- wurtzite GaAs (No. 186): r2SCAN heat of formation -0.4 eV atom⁻¹; vs experiment: GaAs (F-43m): formation enthalpy -17 kcal/mol (298 K)
- Li6 Nb1 Ta1 Te8 (No. 115): r2SCAN heat of formation -0.8 eV atom⁻¹